{"compound": "orthorhombic Rb₄Mg₂SnSi", "space_group": "Amm2, orthorhombic", "system": "using the Cs₄Mg₂SnSi cell parameters", "method": "DFT (PBEsol)", "Hill shear modulus [GPa]": 5.00, "polycrystalline Young's modulus (Hill) [GPa]": 12.62, "ν_VRH": 0.263, "longitudinal sound speed in the polycrystalline material [km s⁻¹]": 2.445, "transverse sound velocity vt of the polycrystalline aggregate [km s⁻¹]": 1.386, "elastic Debye temperature θD [K]": 131.1}
{"compound": "hexagonal Zr₄GaSnC₂", "space_group": "P6̄m2, hexagonal", "method": "SevenNet-l3i5 (machine-learned potential)", "Hill shear modulus [GPa]": 58.54, "polycrystalline Young's modulus (Hill) [GPa]": 152.4, "single-crystal elastic constant C11 [GPa]": 207.8, "single-crystal elastic constant C12 [GPa]": 92.30, "single-crystal elastic constant C13 [GPa]": 89.60, "single-crystal elastic constant C33 [GPa]": 193.7}
{"compound": "Hf3RuC2N2", "space_group": "R-3m", "method": "PET-OMat-S (machine-learned potential)", "Hill shear modulus [GPa]": 152.7, "polycrystalline Young's modulus (Hill) [GPa]": 379.9, "single-crystal elastic constant C11 [GPa]": 446.9, "single-crystal elastic constant C12 [GPa]": 153.9, "single-crystal elastic constant C13 [GPa]": 147.7, "single-crystal elastic constant C33 [GPa]": 434.2}
{"compound": "tetragonal Ba₃AsClBr₂", "space_group": "P4/mmm, tetragonal", "system": "using the Sr₃AsClBr₂ cell parameters", "method": "DFT (r2SCAN)", "Hill shear modulus [GPa]": 19.56, "polycrystalline Young's modulus (Hill) [GPa]": 52.69, "single-crystal elastic constant C11 [GPa]": 143.1, "single-crystal elastic constant C12 [GPa]": 16.32, "single-crystal elastic constant C13 [GPa]": 14.76}
{"compound": "orthorhombic CdMn₂O₄", "space_group": "Imma, orthorhombic", "method": "hybrid DFT (HSE06)", "Hill shear modulus [GPa]": 52.89, "polycrystalline Young's modulus (Hill) [GPa]": 140.5, "maximum spin magnetic moment on a single atom [Bohr magnetons]": 4.230, "ν_VRH": 0.328, "longitudinal sound speed in the polycrystalline material [km s⁻¹]": 6.010, "transverse sound velocity vt of the polycrystalline aggregate [km s⁻¹]": 3.041}
{"compound": "triclinic Na₄Li₄HfTiO₈", "space_group": "P1̄, triclinic", "method": "MACE-MPA-0 (machine-learned potential)", "Hill shear modulus [GPa]": 43.20, "polycrystalline Young's modulus (Hill) [GPa]": 107.0, "ν_VRH": 0.238, "longitudinal sound speed in the polycrystalline material [km s⁻¹]": 5.849, "transverse sound velocity vt of the polycrystalline aggregate [km s⁻¹]": 3.429, "elastic Debye temperature θD [K]": 495.7}
{"compound": "tetragonal Be₄ZnSe₅", "space_group": "I4̄m2, tetragonal", "method": "PET-OMat-S+D3(BJ) (machine-learned potential)", "Hill shear modulus [GPa]": 47.55, "polycrystalline Young's modulus (Hill) [GPa]": 118.2, "single-crystal elastic constant C11 [GPa]": 148.4, "single-crystal elastic constant C12 [GPa]": 25.33, "single-crystal elastic constant C13 [GPa]": 54.67, "single-crystal elastic constant C33 [GPa]": 124.2}
{"compound": "rhombohedral SrBiFeNbO₆", "space_group": "R3, rhombohedral", "method": "PET-OMat-S (machine-learned potential)", "remark": "doubtful: the cell is unstable against strain in DFT", "Hill shear modulus [GPa]": 36.69, "polycrystalline Young's modulus (Hill) [GPa]": 95.97, "single-crystal elastic constant C11 [GPa]": 156.2, "single-crystal elastic constant C12 [GPa]": 88.15, "single-crystal elastic constant C13 [GPa]": 42.29, "single-crystal elastic constant C33 [GPa]": 115.7}
{"compound": "tetragonal NbFeIr₂", "space_group": "P4/mmm, tetragonal", "method": "MACE-MPA-0 (machine-learned potential)", "Hill shear modulus [GPa]": 141.9, "polycrystalline Young's modulus (Hill) [GPa]": 363.8, "single-crystal elastic constant C11 [GPa]": 423.0, "single-crystal elastic constant C12 [GPa]": 194.9, "single-crystal elastic constant C13 [GPa]": 204.6, "single-crystal elastic constant C33 [GPa]": 448.2}
{"compound": "ZrFeSi", "space_group": "P4/nmm", "system": "on the lattice of LuFeSi", "method": "MACE-MPA-0 (machine-learned potential)", "Hill shear modulus [GPa]": 49.09, "polycrystalline Young's modulus (Hill) [GPa]": 120.8, "single-crystal elastic constant C11 [GPa]": 129.7, "single-crystal elastic constant C12 [GPa]": 5.20, "single-crystal elastic constant C13 [GPa]": 85.43, "single-crystal elastic constant C33 [GPa]": 171.2}
{"compound": "monoclinic V₂SnO₆", "space_group": "C2/c, monoclinic", "method": "MACE-MPA-0 (machine-learned potential)", "Hill shear modulus [GPa]": 34.59, "polycrystalline Young's modulus (Hill) [GPa]": 90.85, "ν_VRH": 0.313, "longitudinal sound speed in the polycrystalline material [km s⁻¹]": 5.093, "transverse sound velocity vt of the polycrystalline aggregate [km s⁻¹]": 2.655, "elastic Debye temperature θD [K]": 387.4}
{"compound": "trigonal GaIn₃N₃As", "space_group": "P3m1, trigonal", "method": "PET-MAD-S 1.6 (machine-learned potential)", "Hill shear modulus [GPa]": 35.37, "polycrystalline Young's modulus (Hill) [GPa]": 95.73, "single-crystal elastic constant C11 [GPa]": 144.7, "single-crystal elastic constant C12 [GPa]": 83.43, "single-crystal elastic constant C13 [GPa]": 81.21, "single-crystal elastic constant C33 [GPa]": 209.6}
{"compound": "monoclinic Y₃Sc₃AsTe₅", "space_group": "Cm, monoclinic", "method": "PET-MAD-S 1.6 (machine-learned potential)", "Hill shear modulus [GPa]": 27.35, "polycrystalline Young's modulus (Hill) [GPa]": 70.92, "ν_VRH": 0.296, "longitudinal sound speed in the polycrystalline material [km s⁻¹]": 4.055, "transverse sound velocity vt of the polycrystalline aggregate [km s⁻¹]": 2.181, "elastic Debye temperature θD [K]": 242.2}
{"compound": "tetragonal ordered CoGa₀.₈Al₀.₂", "space_group": "P4/mmm, tetragonal", "method": "PET-OMat-S (machine-learned potential)", "Hill shear modulus [GPa]": 66.06, "polycrystalline Young's modulus (Hill) [GPa]": 175.7, "single-crystal elastic constant C11 [GPa]": 211.9, "single-crystal elastic constant C12 [GPa]": 152.7, "single-crystal elastic constant C13 [GPa]": 150.3, "single-crystal elastic constant C33 [GPa]": 215.6}
{"compound": "tetragonal K₂FeFCl₄", "space_group": "P4/mmm, tetragonal", "method": "SevenNet-0 (machine-learned potential)", "remark": "not the ground state", "Hill shear modulus [GPa]": 9.67, "polycrystalline Young's modulus (Hill) [GPa]": 24.74, "single-crystal elastic constant C11 [GPa]": 28.95, "single-crystal elastic constant C12 [GPa]": 5.85, "single-crystal elastic constant C13 [GPa]": 12.38, "single-crystal elastic constant C33 [GPa]": 63.99}
{"compound": "cubic Li₂MoS₄", "space_group": "Fd3̄m, cubic", "method": "DFT (PBEsol)", "Hill shear modulus [GPa]": 16.85, "polycrystalline Young's modulus (Hill) [GPa]": 43.73, "single-crystal elastic constant C11 [GPa]": 62.83, "single-crystal elastic constant C12 [GPa]": 22.64, "single-crystal elastic constant C44 [GPa]": 14.97}
{"compound": "trigonal Co₃Ni₅Ge₄", "space_group": "P3m1, trigonal", "method": "SevenNet-l3i5 (machine-learned potential)", "Hill shear modulus [GPa]": 30.72, "polycrystalline Young's modulus (Hill) [GPa]": 87.19, "single-crystal elastic constant C11 [GPa]": 248.5, "single-crystal elastic constant C12 [GPa]": 206.0, "single-crystal elastic constant C13 [GPa]": 115.1, "single-crystal elastic constant C33 [GPa]": 262.0}
{"compound": "tetragonal Nb₇Cr", "space_group": "I4/mmm, tetragonal", "method": "MACE-MPA-0 (machine-learned potential)", "Hill shear modulus [GPa]": 17.90, "polycrystalline Young's modulus (Hill) [GPa]": 51.99, "single-crystal elastic constant C11 [GPa]": 214.4, "single-crystal elastic constant C12 [GPa]": 199.0, "single-crystal elastic constant C13 [GPa]": 127.8, "single-crystal elastic constant C33 [GPa]": 288.1}
{"compound": "rhombohedral LuSc₃Ru₆Ni₂", "space_group": "R3m, rhombohedral", "method": "PET-OMat-S (machine-learned potential)", "Hill shear modulus [GPa]": 53.30, "polycrystalline Young's modulus (Hill) [GPa]": 145.1, "single-crystal elastic constant C11 [GPa]": 256.5, "single-crystal elastic constant C12 [GPa]": 179.9, "single-crystal elastic constant C13 [GPa]": 108.3, "single-crystal elastic constant C33 [GPa]": 269.7}
{"compound": "cubic LiLuPtGe", "space_group": "F4̄3m, cubic", "system": "using the LiLuNiGe cell parameters", "method": "DFT (PBEsol)", "Hill shear modulus [GPa]": 74.01, "polycrystalline Young's modulus (Hill) [GPa]": 196.6, "single-crystal elastic constant C11 [GPa]": 246.5, "single-crystal elastic constant C12 [GPa]": 163.2, "single-crystal elastic constant C44 [GPa]": 108.8}
{"compound": "triclinic Li₂Ba₇Sn₂P₁₂O₄₀", "space_group": "P1̄, triclinic", "method": "MACE-MPA-0 (machine-learned potential)", "Hill shear modulus [GPa]": 21.30, "polycrystalline Young's modulus (Hill) [GPa]": 53.46, "ν_VRH": 0.255, "longitudinal sound speed in the polycrystalline material [km s⁻¹]": 4.119, "transverse sound velocity vt of the polycrystalline aggregate [km s⁻¹]": 2.362, "elastic Debye temperature θD [K]": 314.2}
{"compound": "monoclinic Eu₂Pd₂Ag", "space_group": "C2/c, monoclinic", "method": "MACE-MPA-0 (machine-learned potential)", "Hill shear modulus [GPa]": 22.84, "polycrystalline Young's modulus (Hill) [GPa]": 59.86, "ν_VRH": 0.311, "longitudinal sound speed in the polycrystalline material [km s⁻¹]": 3.095, "transverse sound velocity vt of the polycrystalline aggregate [km s⁻¹]": 1.622, "elastic Debye temperature θD [K]": 187.5}
{"compound": "Ti2Cr", "space_group": "I4/mmm", "method": "MACE-MPA-0 (machine-learned potential)", "Hill shear modulus [GPa]": 35.75, "polycrystalline Young's modulus (Hill) [GPa]": 95.92, "single-crystal elastic constant C11 [GPa]": 177.7, "single-crystal elastic constant C12 [GPa]": 62.70, "single-crystal elastic constant C13 [GPa]": 61.44, "single-crystal elastic constant C33 [GPa]": 180.9}
{"compound": "tetragonal PbB₂Se₄", "space_group": "I422, tetragonal", "method": "DFT (PBEsol)", "Hill shear modulus [GPa]": 24.52, "polycrystalline Young's modulus (Hill) [GPa]": 62.43, "single-crystal elastic constant C11 [GPa]": 67.10, "single-crystal elastic constant C12 [GPa]": 32.31, "single-crystal elastic constant C13 [GPa]": 23.10}
{"compound": "tetragonal ordered Cd₀.₆Zn₀.₄Te", "space_group": "I4̄m2, tetragonal", "method": "Stillinger-Weber (force field)", "Hill shear modulus [GPa]": 19.85, "polycrystalline Young's modulus (Hill) [GPa]": 52.14, "single-crystal elastic constant C11 [GPa]": 80.04, "single-crystal elastic constant C12 [GPa]": 27.42, "single-crystal elastic constant C13 [GPa]": 34.80, "single-crystal elastic constant C33 [GPa]": 65.93}
{"compound": "tetragonal MgZnSiAl₂", "space_group": "I4mm, tetragonal", "method": "PET-OMAD-S (machine-learned potential)", "Hill shear modulus [GPa]": 18.05, "polycrystalline Young's modulus (Hill) [GPa]": 49.73, "single-crystal elastic constant C11 [GPa]": 83.72, "single-crystal elastic constant C12 [GPa]": 59.33, "single-crystal elastic constant C13 [GPa]": 48.87, "single-crystal elastic constant C33 [GPa]": 139.0}
{"compound": "ZnY2GeN4", "space_group": "I-42m", "method": "PET-OMat-S (machine-learned potential)", "Hill shear modulus [GPa]": 29.51, "polycrystalline Young's modulus (Hill) [GPa]": 81.40, "single-crystal elastic constant C11 [GPa]": 152.5, "single-crystal elastic constant C12 [GPa]": 91.41, "single-crystal elastic constant C13 [GPa]": 98.17, "single-crystal elastic constant C33 [GPa]": 131.8}
{"compound": "orthorhombic MgHgSi₂As₄", "space_group": "Aem2, orthorhombic", "method": "PET-OMAD-S (machine-learned potential)", "Hill shear modulus [GPa]": 25.76, "polycrystalline Young's modulus (Hill) [GPa]": 67.45, "largest normal-mode wavenumber at the simulation cell's Brillouin-zone center [cm-1]": 402.1, "total-energy difference E − E(ordered I4̄) [meV/atom]": 30.27, "ν_VRH": 0.309, "longitudinal sound speed in the polycrystalline material [km s⁻¹]": 4.278}
{"compound": "rhombohedral Sb₆TeO₁₂", "space_group": "R3̄, rhombohedral", "method": "DFT (PBEsol)", "Hill shear modulus [GPa]": 15.05, "polycrystalline Young's modulus (Hill) [GPa]": 39.03, "single-crystal elastic constant C11 [GPa]": 41.69, "single-crystal elastic constant C12 [GPa]": 17.29, "single-crystal elastic constant C13 [GPa]": 16.92}
{"compound": "rhombohedral RbRhS₂", "space_group": "R3m, rhombohedral", "system": "using the CsRhS₂ cell parameters", "method": "BEEF-vdW", "Hill shear modulus [GPa]": 27.16, "polycrystalline Young's modulus (Hill) [GPa]": 67.70, "single-crystal elastic constant C11 [GPa]": 102.0, "single-crystal elastic constant C12 [GPa]": 29.92, "single-crystal elastic constant C13 [GPa]": 17.89}
{"compound": "tetragonal LiZrNiIn", "space_group": "P4₂22, tetragonal", "method": "MACE-MPA-0 (machine-learned potential)", "Hill shear modulus [GPa]": 37.43, "polycrystalline Young's modulus (Hill) [GPa]": 96.64, "largest normal-mode wavenumber at the simulation cell's Brillouin-zone center [cm-1]": 382.0, "total-energy difference E − E(ordered F4̄3m) [meV/atom]": 196.3, "ν_VRH": 0.291, "longitudinal sound speed in the polycrystalline material [km s⁻¹]": 4.360}
{"compound": "rhombohedral MgSc₂SiO₆", "space_group": "R3̄, rhombohedral", "method": "DFT (PBEsol)", "Hill shear modulus [GPa]": 93.00, "polycrystalline Young's modulus (Hill) [GPa]": 231.9, "single-crystal elastic constant C11 [GPa]": 337.0, "single-crystal elastic constant C12 [GPa]": 131.4, "single-crystal elastic constant C13 [GPa]": 54.47}